First-principles data

- alpha-SnO [P4/nmm], neutral O vacancy, under -0.75% of biaxial strain in the (001) plane, 32-atom cell: r²SCAN average DOS within approximately ±0.4 eV of the Fermi level 0.041 states/eV per atom
- As₂CoMnNa₂ [#115], V_Mn⁰, 24-atom cell, from the pure elements: GGA-PBEsol (remark: doubtful) ΔE_f 0.39 eV
- NbW [Cmmm]: AM05 average DOS within approximately ±0.2 eV of the Fermi level 0.605 states/eV per atom, mean carrier speed at the Fermi energy 7.590 10⁵ m/s
- AlOs₂W [#225], Pb_Al, 1 in 8: optB86b-vdW (remark: doubtful) average DOS within approximately ±0.4 eV of the Fermi level 0.660 states/eV per atom
- Ga2SeS [C2/m], sheet, 1 layer: HSE06@PBE electron affinity χ 3.50 eV
- IrPtGe2 [Pmn21], (010) surface, 11.0 Å film: GGA-PBE (remark: doubtful: it includes the strain energy of another functional's geometry) surface energy σ 1.80 J/m²
- ordered Mg₀.₅Zn₀.₅GeO₃ [#15]: SevenNet-l3i5 (machine-learned potential) isotropic aggregate V_S 2.837 km s⁻¹, Debye temperature from elastic constants 413.0 K
- Cu3Au-type Pt₃Ti, Ni_Pt, 1 in 24: GGA-PBEsol a-axis lattice constant 3.887 Å, average bond length at the dopant site (12 nearest neighbors) 2.708 Å, relative change in volume per atom -0.866 %
- KCuH3 (potassium copper hydride) [I4/mcm], Rb-for-K substitution, 1-in-8 replacement: GGA-PBEsol substitution energy E_sub 0.14 eV
- Ge₃Si₁₁ [#8], V_Si⁰ (site 10 of 11), 56-atom cell, Ge-rich: PW91 (remark: doubtful: it includes the strain energy of another functional's geometry) ΔE_f 3.32 eV
- ordered W₀.₁₂₅Mo₀.₈₇₅N [#25], P_N (site 3 of 4), 12.5% P: r²SCAN average DOS within approximately ±0.4 eV of the Fermi level 0.413 states/eV per atom
- ZrSSe [P3m1], neutral S-on-Se antisite, 27-atom cell: DFT-LDA theoretical max. energy gap near E_F 0.583 eV, theoretical ε(lowest unoccupied) − ε(highest occupied) 0.583 eV [measured: ZrSSe (P-3m1): band gap = 1.46 eV (single crystal, n-type, approximate)]